DFT results

* GaS monolayer supported on a polar α-In2Se3-like Ga2Te3 monolayer, 2×2 on (√3×√3)R30°, polar layer strained, dipole toward GaS minus dipole away from GaS: rev-vdW-DF2 (remark: not checked against measurements) change in the electrostatic potential jump across the slab (upper minus lower vacuum) 1.352 V, variation of the conduction band offset (CBO), taken as GaS minus the polar layer -0.685 eV, variation of the average electric potential at the GaS atomic positions, measured from the corresponding polar-layer average 0.647 V